Computed values

According to GGA-PBEsol, Cd2CaCs2S4 in No. 12 has a minimum optical phonon frequency ω_min at the Γ point (imaginary modes negative) of 41.28 1/cm.

According to PET-OMat-S (machine-learned potential), ZnCu2Sr2 in No. 71 has a minimum optical phonon frequency ω_min at the Γ point (imaginary modes negative) of 63.19 1/cm.

At the GGA-PBEsol level, Cs2PbSbH in P21/m shows a minimum optical phonon frequency ω_min at the Γ point (imaginary modes negative) of 18.32 1/cm.

According to PET-OMAD-S (machine-learned potential), SnGeBi2Se5 in No. 8 has a minimum optical phonon frequency ω_min at the Γ point (imaginary modes negative) of -72.96 1/cm.

At the SG4 level, BiZr in No. 129 shows a minimum optical phonon frequency ω_min at the Γ point (imaginary modes negative) of 67.96 1/cm.

According to PET-MAD-S 1.6 (machine-learned potential), MgScPt in Pnma has a minimum optical phonon frequency ω_min at the Γ point (imaginary modes negative) of 44.89 1/cm.

At the PET-OMAD-S (machine-learned potential) level, Ga2Ta3Zr in No. 42 shows a minimum optical phonon frequency ω_min at the Γ point (imaginary modes negative) of 80.19 1/cm.

At the PET-MAD-S 1.6 (machine-learned potential) level, IrKS2 in No. 164 shows a minimum optical phonon frequency ω_min at the Γ point (imaginary modes negative) of 92.68 1/cm.

According to SevenNet-l3i5 (machine-learned potential), OsAcRb2O6 in No. 225 has a minimum optical phonon frequency ω_min at the Γ point (imaginary modes negative) of 88.78 1/cm.

At the GGA-PBEsol level, Hf3Fe2Cu in P4/mmm shows a minimum optical phonon frequency ω_min at the Γ point (imaginary modes negative) of 57.72 1/cm.

At the GGA-PBEsol level, Mo4W4Nb3 in No. 12 shows a minimum optical phonon frequency ω_min at the Γ point (imaginary modes negative) of 69.84 1/cm.

According to MACE-MPA-0+D3(BJ) (machine-learned potential), BiSbSeTe2 in R-3m has a minimum optical phonon frequency ω_min at the Γ point (imaginary modes negative) of 22.48 1/cm.